Calculations on a Cl atom (bonded to Ti, and to 3 Mo of the surface; one of 2 alike) of intact adsorbed TiCl4 on clean Mo(110) (areal coverage of 0.89 per square nanometer) with r2SCAN+rVV10 (remark: partly dissociated, with a bond stretched by over 18%; at best metastable, as a reacted form is lower) yield a chlorine–titanium bond length of 2.60 Å, a length of the shortest bond from chlorine to surface molybdenum of 2.53 Å, a largest Cl(adsorbate)–Mo(surface) bond distance of 2.75 Å and a height along the surface normal, measured from the adsorbate-free slab's topmost heavy atom of 2.1 Å.
Calculations on a Cl atom (bonded to Ti of the surface; one of 3 alike) of reacted Si2Cl6 (split into Cl2Si2 (on Si and Ti), 3 × Cl (on Ti) and Cl (on Si and Ti)) on clean C54 TiSi<sub>2</sub>(001) surface (areal coverage of 0.64 per square nanometer) with r2SCAN+rVV10 (remark: the thin slab distorts; the surface is metastable, as it has a lower form; other products may be lower) yield an adsorbate–substrate bond distance d(Cl–Ti) of 2.29 Å and a height along the surface normal, measured from the adsorbate-free slab's topmost heavy atom of 2.3 Å.
Calculations on a Cl atom (in Cl3Ti; bonded to Ti, and to 2 Ru of the surface) of the adsorbed product of the step TiCl4 → TiCl3* + Cl* on clean Ru(0001) (areal coverage of 0.99 per square nanometer) with r2SCAN+rVV10 (remark: the product may have lower forms) yield a chlorine–titanium bond length of 2.38 Å, a length of the shortest bond from chlorine to surface ruthenium of 2.63 Å, a largest Cl(adsorbate)–Ru(surface) bond distance of 2.70 Å and a height along the surface normal, measured from the adsorbate-free slab's topmost heavy atom of 2.3 Å.
With r2SCAN+rVV10, we obtain for a Cl atom (bonded to Ti of the surface) of reacted SiMe3Cl (split into C3H9Si (on N and Ti) and Cl (on Ti)) on bare TiN(100) (coverage 0.86 per nm²) (remark: other products may be lower) an adsorbate–substrate bond distance d(Cl–Ti) of 2.40 Å and a height along the surface normal, measured from the adsorbate-free slab's topmost heavy atom of 2.4 Å.
With r2SCAN+rVV10, we obtain for a Cl atom (in Cl3Ti; bonded to Ti) of reacted TiCl4 (split into Cl3Ti (on Co and Si) and Cl (on Co and Si)) on adsorbate-free CoSi<sub>2</sub>(111) cut to expose an intact Si-Co-Si sandwich layer (areal coverage of 0.91 per square nanometer) (remark: other products may be lower) a chlorine–titanium bond length of 2.23 Å and a height along the surface normal, measured from the adsorbate-free slab's topmost heavy atom of 3.2 Å.